Simulation summary

Formula & Symmetry & Case & Method & Remark & Result \\
\hline
Al3Nb2Pt & #65 & +2% biaxial strain in the (001) plane & PET-OMAD-S (machine-learned potential) & without LO-TO splitting & top optical phonon 343 cm-1 \\
O2SeSrZr & #99 & - & RPA@r2SCAN & - & energy of formation -3.00 eV/atom \\
CsGaHSb & #156 & - & HSE06 & - & lattice constant a 4.440 Å; lattice constant c 6.711 Å; density 4.717 g/cm³; mean distance to the nearest neighbour 2.203 Å; mean distance from Sb to its 3 nearest neighbours 2.706 Å \\
CrB-type SiY & - & -1.6% uniaxial strain along [100] & LDA & - & density of states within about 0.2 eV of the Fermi level 0.561 states/eV per atom; mean Fermi velocity 4.134 10⁵ m/s; energy relative to the unstrained cell 2.483 meV/atom; uniaxial stress, positive in tension -2.364 GPa \\